transition-state theory on ωB97M-V//r²SCAN+rVV10 run on a-SiO2 slab with 4.1 surface OH per nm², reaction O-H* + HfCp(OMe)3 → O-Hf(C5H5)(OMe)2* + MeOH (HfCp(OMe)3 = (cyclopentadienyl)trimethoxohafnium) at a full inhibitor layer of bis(dimethylamino)dimethylsilane (bound by SiMe2(NMe2)2 + H* → SiC4H12N* + C2H7N; 2.1 per nm²), surface cell area 1.45 nm², p = 10 Pa (remark: not checked against measurements; one patch of a glass that a learned potential made; the slab has a lower form; with estimated vibrations) finished: base-10 logarithm of the per-site net rate in s⁻¹ at 150 °C, assuming no competing reactions = -3.1, base-10 logarithm of the per-site net rate in s⁻¹ at 250 °C, assuming no competing reactions = -3.6, base-10 logarithm of the per-site net rate in s⁻¹ at 350 °C, assuming no competing reactions = -4.0